DFT results

GGA-PBEsol run on Cs₂RbIr₃S₆ in No. 8 finished: volume per atom = 21.4 Å³/atom
PET-MAD-S 1.6 (machine-learned potential) run on GeSn₆C in No. 156 finished: volume per atom = 28.8 Å³/atom
r2SCAN+D3(BJ) run on Pt₃S₂Se₄ in No. 164 finished: volume per atom = 20.2 Å³/atom
HISS run on Fe₂BiSbO₈ in No. 71 (remark: not the ground state) finished: volume per atom = 11.3 Å³/atom